Simulation summary

- reaction C6H6* → CHCHCHCHCHCH* on Co(0001): RPBE//rev-vdW-DF2 (remark: not checked against measurements) ΔrE for separately adsorbed species 0.70 eV
- tetragonal (P42/nmc) ZrO2 with Y on 12.5% of the cation sites and compensating vacancies on 3.12% of the O sites, with the dopants clustered on neighbouring sites, Zr28Y4O62 supercell, zero stress: DFT-LDA shortest edge length of the pseudo-cubic unit cell 5.064 Å, intermediate edge length of the pseudocubic cell 5.066 Å, largest pseudocubic lattice parameter 5.092 Å